Within PBEsol ΔSCF on r2SCAN geometries, the indium–niobium complex (In$_{\mathrm{Hf}}$–Nb$_{\mathrm{Hf}}$) in monoclinic hafnia (charge 0, atom: Nb with 7 O at 1.88 to 2.27 Å, part of the defect) (remark: such values missed their lab check, which had only other elements) is found to have a Nb 3d XPS chemical shift vs. Nb on the Hf site (q = +1) of -0.31 eV.